initially clean Ru(10-10) after adsorption of 4.4 H atoms per nm², 0.92 nm² cell / r²SCAN+rVV10 (remark: from a provisional projection; its electronic state is in doubt; r2SCAN+rVV10's magnetism here may be an artefact) / initial mean ICOHP of intact Ru–Ru backbonds, surface Ru later bonded to 1 added H -1.64 eV / avg. ICOHP (Ru–Ru back bonds, intact), after modification, surface Ru bound to 1 added H -1.55 eV